| Crystal | Case | Method | Remark | Harmonic free energy of adsorption at 10 Pa (200 °C) [eV] | Harmonic free energy of adsorption at 10 Pa (300 °C) [eV] | Harmonic free energy of adsorption at 10 Pa (400 °C) [eV] |
|---|---|---|---|---|---|---|
| Al(C2H5)2(acac) adsorbed on Al/Ru-terminated RuAl(110) | acac: acetylacetonate | r2SCAN+rVV10//rev-vdW-DF2 | the same calculation in rev-vdW-DF2 missed its lab check on binding energies; the slab's lower magnetic state isn't used | -1.19 | -0.84 | -0.50 |